Computed values

We ran r²SCAN on monoclinic Ti2NbCo4Al5 intermetallic (No. 6) and found that its electronic density of states near the Fermi level (within about 0.4 eV) is 0.720 states/eV per atom.
When MnGe3S2Se2 (Imm2) (-3% biaxial strain in the (001) plane) is calculated with GGA-PBE, the mean atomic volume is 19.8 Å3/atom.
We ran LDA on hexagonal AuCu3InBi intermetallic (No. 187) (remark: doubtful: it includes the strain energy of another functional's geometry) and found that its ΔEf is 0.24 eV per atom.
When rhombohedral lithium tin tungsten oxide Li2SnWO6 (No. 146) is calculated with LAK, the ΔEf is -2.30 eV per atom.
When Rb2FBr (P4/mbm) (+1% uniaxial strain along [100], other dimensions held) is calculated with r²SCAN (remark: doubtful), the hole effective mass mh* harmonically averaged over directions is 1.095 m₀.
We ran PET-OMat-S (machine-learned potential) on orthorhombic cobalt nickel silicide CoNi4Si10 (No. 71) (-1% biaxial strain in the (100) plane) and found that its mean atomic volume is 13.0 Å3/atom.
We ran GGA-PBE on ScTa3Fe8 (P3m1) (no spin) and found that its mean atomic volume is 12.8 Å3/atom.
When rhombohedral cobalt platinum silicide Co3PtSi4 (No. 146) is calculated with GGA-PBE, the electronic density of states near the Fermi level (within about 0.2 eV) is 0.431 states/eV per atom.
When GeSi2O6 (C222) (+3% uniaxial strain along [001]) is calculated with GGA-PBEsol, the calculated energy band gap is 4.21 eV.
We ran GGA-PBEsol on HfZrO4 (Cmmm) (+1.5% biaxial strain in the (001) plane) and found that its hole effective mass mh* harmonically averaged over directions is 2.194 m₀.
We ran LDA on tetragonal barium calcium titanium oxide BaCaTi2O6 (No. 121) (on the lattice of SrCaTi2O6) and found that its calculated smallest valence-to-conduction band gap at the same k-point is 2.086 eV.
We ran GGA-PBE on hexagonal close-packed Ir (-1% biaxial strain in the (0001) plane) and found that its electronic density of states near the Fermi level (within about 0.2 eV) is 1.215 states/eV per atom, its ⟨vF⟩ is 5.432 10⁵ m/s, its strain energy per atom is 5.394 meV/atom and its average in-plane normal stress (+ tensile, − compressive) is -6.020 GPa.